Simulation summary

Calculations on the gas-phase reaction O2 → 2 O with CCSD(T)//PBE0-D3(BJ) (remark: not checked against measurements; the program warned about an electronic state) yield a reaction enthalpy at 298 K of 478.1 kJ/mol.

With LC-ωPBE-D3(BJ)/SMD//B3LYP-D4, we obtain for In–O bond cleavage in the In silicate cluster model [In(OH)3-OSi(OH)3]⁻ by HF2⁻ in aqueous solution (3 additional explicit water molecules, 1 M etchant, pathway in which the metal first binds the incoming group) (remark: this method missed its lab check; continuum solvation is poor at so high a charge; includes the metal's uptake of water; the metal may hold too few waters; forms with a further bridge, which can be much lower, were left out) a Gibbs energy of the reactant complex relative to the separated reactants (25 °C) of -0.1 kJ/mol, a Gibbs energy of the first transition state relative to the separated reactants (In-F forms, 25 °C) of 13.9 kJ/mol, a Gibbs energy of the first intermediate relative to the separated reactants (with the bond whole and a new group other than water on the metal, 25 °C) of -12.4 kJ/mol, a Gibbs energy of the second transition state relative to the separated reactants (In-F forms, 25 °C) of -4.6 kJ/mol, a Gibbs energy of the second intermediate relative to the separated reactants (with the bond whole and a new group other than water on the metal, 25 °C) of -16.2 kJ/mol and a Gibbs energy of the third transition state relative to the separated reactants (2 H transfers, 25 °C) of 1.6 kJ/mol.

Calculations on a Sn atom (bonded to 4 N, and to 2 Ru of the surface) of intact adsorbed Sn(NMe2)4 on bare (0001)-oriented ruthenium surface (surface concentration Γ = 0.99 nm⁻²) with RPBE ΔSCF on r2SCAN+rVV10 geometries (remark: its lab check passed, but had no case like this; partly dissociated, with a bond stretched by over 18%; its calibration, in a metal, may not carry over; at best metastable, as a reacted form is lower) yield a core-level Sn 3d5/2 binding energy (from the Fermi level, calibrated to one measured line) of 485.12 eV.

Calculations on pyrrole adsorbed on amorphous Al2O3 with 7.2 OH per nm² (0.90 intact molecules per nm²) with rev-vdW-DF2//r2SCAN+rVV10 (remark: not checked against measurements; one small patch, and a learned potential made the glass; the surface is metastable, as it has a lower form; a bond of the surface opens) yield an adsorption energy (negative if bound) of -0.89 eV.

Calculations on the reaction Ti(NH)Br2* → Ti(NH)Br* + Br* on N/Ti-terminated TiN(100) with harmonic transition-state theory on RPBE//rev-vdW-DF2 yield a log10 of the forward rate constant in s⁻¹ (200 °C) of 1.9, a log10 of the forward rate constant in s⁻¹ (300 °C) of 3.8, a log10 of the forward rate constant in s⁻¹ (400 °C) of 5.1 and a log10 of the backward rate constant in s⁻¹ (300 °C, per site at unit coverages) of 10.1.

With HSE06 ΔSCF on r2SCAN+rVV10 geometries, we obtain for a surface Hf atom (bonded to 6 O, and to F of the adsorbate; 1.5 Å below the adsorbate-free surface's top heavy atom; one of 2 alike) beside reacted F2 (split into 2 × F (on Hf)) on hydroxylated m-HfO2(-111) with terminal and bridging OH coverages of 2.3 and 2.3 nm⁻² (surface concentration Γ = 0.76 nm⁻²) (remark: its lab check passed, but had no case like this; its calibration, in a metal, may not carry over; other products may be lower; less sure for a transition metal in a compound) a core-level Hf 4f7/2 binding energy (from the vacuum level of the adsorbate-free surface, calibrated to one measured line) of 21.42 eV.

Calculations on the gas-phase dissociation TaO(OMe)⁻ → TaO + OCH3⁻ with ωB97M-V//ωB97X-D3(BJ) (remark: not checked against measurements) yield a dissociation energy at 0 K of 4.16 eV.

Calculations on an O atom (bonded to 1 In, 2 Ga and 1 Zn; 3.79 Å from the defect) at an O vacancy holding one H (charge -1; as H on metal; the missing O was bonded to 2 Ga and 2 Zn; nearest metals Zn at 1.3 Å, Zn at 1.6 Å, Ga at 2.3 Å, In at 2.8 Å and Ga at 3.2 Å) in amorphous InGaZnO4 (cooled at 3 K/ps) with r2SCAN (remark: such values missed their lab check; a learned potential made the glass; it may ionize in a larger cell; metals trap two of the electrons, and in HSE06 such forms are almost never as stable as charge +1; the sign means little, as η is near 1) yield a quadrupole coupling C_Q of ¹⁷O of -3.05 MHz and a field-gradient asymmetry η of 0.90.

With r2SCAN, we obtain for an O vacancy with added 2 H near the interface of orthorhombic Hf0.5Zr0.5O2(100) on amorphous SiO2 (0.7 Å from interface 1, on the orthorhombic Hf0.5Zr0.5O2 side) (remark: one site in one model; the passivant doesn't stay bonded at the defect; its depth differs with its charge; not checked against measurements) a binding energy (positive if bound) relative to 2 free H atoms (Fermi level at the VBM of orthorhombic Hf0.5Zr0.5O2) of 9.02 eV.

With ωB97M-V/SMD//B3LYP-D4, we obtain for Si–O bond cleavage in Si(OSiH3)(OH)2-OSiH3 (a cluster model of SiO2) by OH⁻ in aqueous solution (plus 3 explicit H2O, etchant conc. 1 M, proceeding associatively) (remark: this method missed its lab check; the change with temperature is unreliable) a Gibbs energy barrier at 80 °C (largest rise from the reactants or any minimum reached first) of 54.8 kJ/mol and a log10 of the Eyring rate per bond in s⁻¹ (80 °C, 1 mol/L of etchant) of 4.8.

Calculations on interstitial C in α-quartz SiO2 (P3221) (in its lowest form at each charge) with r2SCAN (remark: not checked against measurements) yield a transition level above valence band (-1/-2) of 6.03 eV, a pressure coefficient of the transition level's height above the valence band (-1/-2) of 3 meV/GPa and a pressure coefficient of the transition level's depth below the conduction band (-1/-2) of 90 meV/GPa.

With LAK on r2SCAN geometries, we obtain for a Ga atom (neighbours O at 1.80, 1.80, 1.89 and 1.89 Å; nearest metal Ga at 3.06 Å; 4.73 Å from the defect) at an O vacancy (charge +1; the missing O was bonded to 1 In, 1 Ga and 1 Zn; nearest metals In at 2.0 Å, Ga at 2.1 Å, Zn at 2.2 Å, Ga at 3.3 Å and Ga at 3.7 Å) in amorphous oxide with a metal composition of In:Ga:Zn = 1:4:1 (remark: a learned potential made the glass; this form is never the stable one in HSE06) a net s spin on the atom (in its PAW sphere) of 0.003 electrons, a net p spin on the atom (in its PAW sphere) of 0.003 electrons and a net d spin on the atom (in its PAW sphere) of 0.001 electrons.

With r2SCAN, we obtain for Mo on Sn's site in rutile SnO2 (P42/mnm) (remark: the spin is unsure) a unpaired electrons (charge +2) of 0.0, a unpaired electrons (charge +1) of 1 and a local moment on the Mo atom (charge +1, in its PAW sphere) of 0.89 μB.

With scalar-relativistic r2SCAN, we obtain for an isolated neutral Nb–Ba atom pair (lowest unrestricted SCF solution located) a net number of unpaired spins (0.35 Å apart) of 1, a net number of unpaired spins (0.4 Å apart) of 1, a net number of unpaired spins (0.45 Å apart) of 3, a net number of unpaired spins (0.5 Å apart) of 3, a net number of unpaired spins (0.7 Å apart) of 3 and a net number of unpaired spins (0.8 Å apart) of 1.

Calculations on the reaction Cl* + H* → HCl(g) (recombinative desorption) at neighbouring atoms of two dimers in one row (Si-Cl and Si-H) on hydrogen-covered Si0.75Ge0.25 (001) surface with 2×1 periodicity, apart from the reaction site (2.41 nm² surface cell) with HSE06-D3(BJ)//r2SCAN+rVV10 with a ωB97M-V cluster correction (remark: not checked against measurements; one random arrangement of the alloy) yield a reaction energy (to the adsorbed products, before desorption) of 3.21 eV.

With PBEsol, we obtain for perovskite SrTiO3 with 1 Sr replaced by Ba in a supercell of 4 formula units ((001) film at +1% biaxial strain, space group Pmm2, pseudocubic axes a ≤ b, single domain at 0 K and fixed strain) (remark: the same calculation in r2SCAN+rVV10 missed its lab check; for one orientation of the dopants; the cell is polar, so this may be a frozen ferroelectric's response; its symmetry isn't settled; omits the quantum motion that keeps real SrTiO3 non-polar) a permittivity between fields of ±1 MV/cm (normal to the film) of 161, a polarization induced by 1 MV/cm (normal to the film) of 14.19 μC/cm² and an energy density stored at 1 MV/cm (normal to the film) of 5.98 J/cm³.